{"formula": "carbon (C)", "sg": "Fd-3m", "case": "substitutional Na, charge state 0, 3 unpaired spins", "xc": "HSE06", "remark": "from a small supercell, whose images affect the defect strongly", "Na–C interatomic distance (3 closest C neighbours) [Å]": 1.88, "4th shortest Na–C interatomic distance [Å]": 1.90}